The (10-10) surface of Y3AuAl3Ge2 (space group P-62m) (6.0 Å film) was studied in HSE06, where its calculated E_gap equals 0.0 eV.
A freestanding sheet of Pt1 Se4 Te1 (space group C2/m) (1 layer) was studied in HSE06+D3(BJ), where its electron affinity equals 4.5 eV.
Within HSE06, lithium at the silver position in Ag1 Ba2 (space group P-3m1) (1 in 9) is found to have a near-Fermi-level density of states (DOS, window half-width ≈ 0.4 eV) of 0.962 states/eV per atom.
Within SevenNet-l3i5+D3(BJ) (machine-learned potential), Sr6TiO8 (space group Fm-3m) is found to have a bulk modulus B of 93 GPa.
Within HSE06, nickel at the copper position (site 9 of 10) in Ag1 Cu19 (space group P-1) (1 in 38) is found to have a near-Fermi-level density of states (DOS, window half-width ≈ 0.4 eV) of 0.236 states/eV per atom.
the Co1 Pt2 W1(100) surface (space group I4/mmm) (5.7 Å film) was studied in r2SCAN, where its calculated E_gap equals 0.0 eV.
As2 Ca1 O8 Sr2 (space group R-3m) was studied in G0W0+BSE, where its E_b (lowest direct exciton) equals 0.739 eV, its energy of the first bright exciton equals 6.400 eV and its index of refraction n at a wavelength of 589 nm accounting for electron-hole attraction equals 1.810.
Au4InSn2Sb (space group Pmm2) was studied in PET-OMat-S (machine-learned potential), where its maximum zone-centre vibrational frequency of the computational cell equals 122.6 1/cm.